{"compound": "MnGa2Cl8", "space_group": "C2/m", "method": "r²SCAN+U+rVV10", "enthalpy of formation [eV atom⁻¹]": -1.39}
{"compound": "Cs2AgCmI6", "space_group": "Fm-3m, cubic", "method": "r²SCAN+rVV10", "enthalpy of formation [eV atom⁻¹]": -1.40}
{"compound": "C16H12ClFO2S", "space_group": "P-1, triclinic", "method": "r²SCAN+rVV10", "enthalpy of formation [eV atom⁻¹]": -0.17}
{"compound": "CoMnGaO4", "space_group": "P4_122, tetragonal", "method": "r²SCAN+U", "enthalpy of formation [eV atom⁻¹]": -1.88}